Computed values

r2SCAN meta-GGA gives an O vacancy with added H and F near the interface of Si4O5N2 on Si(001) (0.3 Å from interface 1 on the amorphous Si4O5N2 side) (remark: one site in one model; one charge is only metastable; its depth differs with its charge; the same calculation in HSE06 missed its lab check) an E(+1/0) − E_V, with E_V of Si of -1.35 eV.